First-principles data

AgInGeS4 in I-4
functional: r2SCAN+rVV10 shifted to the HSE06 gap
n(E ⊥ c) at 589 nm: 2.56
n_c(589 nm): 2.50

Ir2PdZn9 in P4/mmm
functional: r2SCAN meta-GGA
average atomic basin volume of iridium from Bader analysis: 19.7 Å3
average atomic basin volume of palladium from Bader analysis: 17.5 Å3
average atomic basin volume of zinc from Bader analysis: 11.9 Å3

Sc2MoAl3 in R-3m
functional: r2SCAN meta-GGA
ΔH_f: -0.46 eV atom⁻¹

DySI in Pmmn, no. 59
functional: r2SCAN+rVV10
single-crystal elastic constant C44: 9.2 GPa
single-crystal elastic constant C55: 12.9 GPa
single-crystal elastic constant C66: 22.2 GPa

TiOsSi in Ima2, no. 46
functional: r2SCAN meta-GGA
CIE L*: 79
a* value: -1
CIE 1976 b* coordinate: -1
C* (CIELAB color): 1

Y₅Si₂Te₂ in Cmce, no. 64
functional: r2SCAN+rVV10
elastic shear modulus: 39.0 GPa
Young modulus: 97.4 GPa
ν: 0.25
theoretical density: 5.46 g/cm^3
bulk modulus −V(∂P/∂V): 64.0 GPa
A_U: 0.30

T-YTaO4 in I41/a
functional: HSE06 hybrid DFT
computed E_g: 6.09 eV
measured: YTaO4 (phase not stated): optical gap = 5.0 eV (luminescence excitation spectrum)

C9H9BrCuN5 in P-1
functional: r2SCAN+rVV10
magnitude of the Br quadrupole coupling constant: 142 MHz
frequency of the uppermost Br NQR line: 71.6 MHz

LiTlTc₂O₈ in C2/m, no. 12
functional: r2SCAN meta-GGA
m_e*: 1.90 m_0

LaAcS₃ in Pnma, no. 62
functional: r2SCAN+rVV10
first-neighbor distance r(La–S): 2.90 Å
first-neighbor distance r(Ac–S): 2.96 Å

BeInVF₆ in P1, no. 1
functional: HSE06 hybrid DFT
computed E_g: 2.99 eV

Li₂CeCl₆ in P3̄1c, no. 163
functional: r2SCAN+rVV10
atomic volume: 23.9 Å³ per atom

CaScTiPt2 in I-4m2
functional: r2SCAN meta-GGA
DOS at E_F: 0.88 per eV per atom

Sc₄RhAl₃ in P4/mmm, no. 123
functional: r2SCAN meta-GGA
bare conduction-electron plasma energy E_p: 3.54 eV
lowest bare plasma energy over all polarisations: 2.79 eV
lowest bulk plasmon energy: 14.22 eV
LSPR quality factor −ε′/ε″ (λ = 633 nm): 0.06
absorptance averaged over the solar spectrum in the opaque limit: 45 %
daylight transmittance of a 10 nm film: 20 %

Na₄TlCl₅ in Immm, no. 71
functional: r2SCAN+rVV10
energy above the convex hull: 43 meV per atom
cohesive energy E_c: 3.26 eV atom⁻¹
theoretical density: 3.26 g/cm^3
E_form (SOC): -1.901 eV atom⁻¹

RaCaSi in P4/nmm
functional: r2SCAN meta-GGA
atomic volume: 35.4 Å³ per atom

RbIn₃Cr₂O₈(OH)₆ in R3̄m, no. 166
functional: r2SCAN meta-GGA
mean Bader charge on rubidium atoms: 0.89 e
mean Bader charge on indium atoms: 2.06 e
mean Bader charge on chromium atoms: 2.20 e
mean Bader charge on oxygen atoms: -1.08 e
mean Bader charge on hydrogen atoms: 0.61 e

Ag₂FeGaO₄ in P3̄m1, no. 164
functional: r2SCAN+U
average iron spin moment with its induced spin polarisation included: 5 Bohr magnetons

Sr₃In in P4/mmm, no. 123
functional: r2SCAN meta-GGA
elastic shear modulus: 11.8 GPa
Young modulus: 29.1 GPa
ν: 0.23
theoretical density: 3.50 g/cm^3
bulk modulus −V(∂P/∂V): 18.0 GPa
A_U: 0.51

MnPd₇Sb₂As₂ in I4/mmm, no. 139
functional: r2SCAN meta-GGA
mean Bader charge on manganese atoms: 0.96 e
mean Bader charge on palladium atoms: -0.30 e
mean Bader charge on antimony atoms: 0.41 e
mean Bader charge on arsenic atoms: 0.17 e

La₂AuGe₃ in C2/m, no. 12
functional: r2SCAN meta-GGA
N_5d(E_F) of La in states/(eV·La atom): 0.95
N_4f(E_F) of La in states/(eV·La atom): 0.086
N_5d(E_F) of Au in states/(eV·Au atom): 0.10
N_4s(E_F) of Ge in states/(eV·Ge atom): 0.018
N_4p(E_F) of Ge in states/(eV·Ge atom): 0.14

BaAg₃Te₃ in P6₃/m, no. 176
functional: r2SCAN+rVV10
ρλ product along the least favorable axis: 58.2 ×10⁻¹⁶ Ω m²

Rh₂GaSi in P4/mmm, no. 123
functional: r2SCAN meta-GGA
hyperbolic bandwidth: 0.00 eV
average interband ε₂ between 800 and 2500 nm: 33

La2WN4 in Fddd
functional: r2SCAN meta-GGA
elastic shear modulus: 36.7 GPa
Young modulus: 99.7 GPa
ν: 0.36
theoretical density: 7.20 g/cm^3
bulk modulus −V(∂P/∂V): 116 GPa
A_U: 2.6